Calculated properties

According to r2SCAN, AgBaSe3Y (space group Cmcm) (+2% (001) biaxial strain) has an energy relative to the unstrained cell of 6.425 meV/atom and a mean in-plane stress, positive in tension of 1.879 GPa.

According to PBEsol+D3(BJ), WZ AsGa (+5.4% shear, axes [0001] and [1-100]) has an energy relative to the unstrained cell of 7.049 meV/atom and a shear stress of 1.851 GPa.

According to PET-OMAD-S (machine-learned potential), Al3Ru2 (space group I4/mmm) (-1% (001) biaxial strain) has an energy relative to the unstrained cell of 2.637 meV/atom and a mean in-plane stress, positive in tension of -3.170 GPa.

According to rVV10, CH3N3O2Se (space group P-1) (-0.8% (010) biaxial strain) has an energy relative to the unstrained cell of 0.133 meV/atom and a mean in-plane stress, positive in tension of -0.229 GPa.

At the r2SCAN level, Ge2V (space group P6222) (-2% (0001) biaxial strain) shows an energy relative to the unstrained cell of 13.22 meV/atom and a mean in-plane stress, positive in tension of -7.281 GPa.

According to SevenNet-l3i5 (machine-learned potential), NbNiSi3 (space group Cmmm) (-1.6% uniaxial strain along [001]) has an energy relative to the unstrained cell of 1.327 meV/atom and a uniaxial stress, positive in tension of -1.826 GPa.

According to r2SCAN+rVV10, Mo2ReTe8V (space group Imm2) (+2% equibiaxial strain in (010), other strain components zero) has an energy relative to the unstrained cell of 9.549 meV/atom and a mean in-plane stress, positive in tension of 2.925 GPa.

According to r2SCAN, NaSrHgBi (space group F-43m) (-3% biaxial strain in the (001) plane) has an energy relative to the unstrained cell of 11.90 meV/atom and a mean in-plane stress, positive in tension of -2.082 GPa.

According to MACE-MPA-0 (machine-learned potential), Be3Cd5S7Te (space group Cm) (uniaxially strained by -3% along [010], zero transverse strain) has an energy relative to the unstrained cell of 4.929 meV/atom and a uniaxial stress, positive in tension of -2.429 GPa.

At the SevenNet-l3i5 (machine-learned potential) level, CuSb3Zr2 (space group P-4m2) (+1% (001) biaxial strain) shows an energy relative to the unstrained cell of 1.208 meV/atom and a mean in-plane stress, positive in tension of 0.768 GPa.

At the PET-OMAD-S (machine-learned potential) level, Al2As7B3Ga2 (space group R3m) (-1.5% (0001) biaxial strain) shows an energy relative to the unstrained cell of 5.022 meV/atom and a mean in-plane stress, positive in tension of -2.874 GPa.

At the r2SCAN level, ordered In0.5Ga0.5P0.5Sb0.5 (space group R3m) (uniaxially strained by +3% along [11-20]) shows an energy relative to the unstrained cell of 5.457 meV/atom and a uniaxial stress, positive in tension of 2.093 GPa.

At the EAM (force field) level, Ag4Co3Cu (space group P2/m) (+1.5% equibiaxial strain in (001), other strain components zero) shows an energy relative to the unstrained cell of 6.450 meV/atom and a mean in-plane stress, positive in tension of 4.582 GPa.

At the PET-MAD-S 1.6 (machine-learned potential) level, half-Heusler NiSbY (+1.6% equibiaxial strain in (001), other strain components zero) shows an energy relative to the unstrained cell of 7.486 meV/atom and a mean in-plane stress, positive in tension of 3.376 GPa.

At the PBEsol level, Cd4HgSe2Te3 (space group R3m) (+3.6% uniaxial strain along [11-20]) shows an energy relative to the unstrained cell of 4.821 meV/atom and a uniaxial stress, positive in tension of 1.401 GPa.

At the r2SCAN level, ordered Cu2HgSi0.5Ge0.5S2Se2 (space group P1) (-0.8% (010) biaxial strain) shows an energy relative to the unstrained cell of 1.244 meV/atom and a mean in-plane stress, positive in tension of -1.064 GPa.

According to MACE-MPA-0 (machine-learned potential), Hg3N4W (space group I-42m) (uniaxially strained by +1% along [001]) has an energy relative to the unstrained cell of 0.264 meV/atom and a uniaxial stress, positive in tension of 0.498 GPa.

At the MACE-MPA-0 (machine-learned potential) level, C6Nb3Si2W (space group P3m1) (+3% shear, axes [11-20] and [0001]) shows an energy relative to the unstrained cell of 0.815 meV/atom and a shear stress of 0.773 GPa.

According to SevenNet-0 (machine-learned potential), As2CdNa4 (space group R-3m) (-1.2% (0001) biaxial strain) has an energy relative to the unstrained cell of 0.873 meV/atom and a mean in-plane stress, positive in tension of -0.405 GPa.

According to vdW-DF-C09, Ge2Te5 (space group C2/m) (+5.4% shear, axes [100] and [010]) has an energy relative to the unstrained cell of 6.078 meV/atom and a shear stress of 1.156 GPa.

At the SevenNet-0 (machine-learned potential) level, Al2As2Ga3N3 (space group C2) (+1.5% (001) biaxial strain) shows an energy relative to the unstrained cell of 2.166 meV/atom and a mean in-plane stress, positive in tension of 1.510 GPa.

According to PET-MAD-S 1.6 (machine-learned potential), CaTcF6 (space group R-3) (-3% biaxial strain in the (0001) plane, other dimensions held) has an energy relative to the unstrained cell of 2.855 meV/atom and a mean in-plane stress, positive in tension of -0.202 GPa.

At the r2SCAN level, RuAl2 (space group I4/mmm) (+1.5% biaxial strain in the (100) plane, other dimensions held) shows an energy relative to the unstrained cell of 7.860 meV/atom and a mean in-plane stress, positive in tension of 6.056 GPa.

According to MACE-MPA-0 (machine-learned potential), InCr4NiSe8 (space group F-43m) (+0.75% uniaxial strain along [001]) has an energy relative to the unstrained cell of 0.182 meV/atom and a uniaxial stress, positive in tension of 0.367 GPa.